First-principles data

| Crystal | Case | Theory | Remark | Migration energy for exchange with a neighbouring Ti vacancy [eV] |
|---|---|---|---|---|
| amorphous Ti₃₅Al₁₅N₅₀ with one Ti atom replaced by Hf | mean across local environments, one per site | r²SCAN | not checked against measurements; a learned potential made the glass; some hops don't start from their lowest state; sites were chosen for an easy hop of the host's atom | 0.68 |
| amorphous Ti₃₈B₂₅N₃₇ with one Ti atom replaced by Bi | mean across local environments, one per site | PBEsol on r²SCAN geometries | not checked against measurements; a learned potential made the glass; other atoms move most in some hops; some hops end in hardly any well; sites were chosen for an easy hop of the host's atom | 0.50 |
| Ga on Ti's site in amorphous Ti35Al15N50 | mean over sites | r²SCAN | not checked against measurements; a learned potential made the glass; some hops don't start from their lowest state; only 2 sites gave a value; sites were chosen for an easy hop of the host's atom | 0.52 |